Computed values

r²SCAN predicts that the (001) surface of SrTi2O5 in Pmmn has an ionization potential of 5.4 eV.